According to DFT-PBEsol, Li2Ta2SeS3 (P3m1) has a me* of 0.46 mₑ.

According to DFT-r2SCAN, CsYCdBr6 (P312) has a me* of 0.72 mₑ.

At the WC level, Na3BiSe4 (I-42m) shows a me* of 0.39 mₑ.

According to DFT-PBEsol, Ag3Au3TaNbS8 (C222) has a me* of 0.34 mₑ.

At the PBEsol+D3(BJ) level, Bi4SSeTe4 (Cm) shows a me* of 0.10 mₑ.

According to DFT-HSE06, BaCaY4O8 (F-43m) has a me* of 0.46 mₑ.

At the DFT-PBEsol level, MgCu2SiSSe3 (Cm) shows a me* of 0.14 mₑ.

At the TASK level, KMgAgTe2 (I-4m2) shows a me* of 0.26 mₑ.

At the DFT-r2SCAN level, Ca2PdO4 (Cmmm) shows a me* of 1.38 mₑ.

At the HSE06+D3(BJ) level, ZrSHCl (R3m) shows a me* of 0.86 mₑ.

At the DFT (LDA) level, RbNa2Sc3Te6 (Cm) (remark: doubtful) shows a me* of 0.63 mₑ.

According to HLE17, ScInNb2S8 (P2) (remark: doubtful) has a me* of 0.90 mₑ.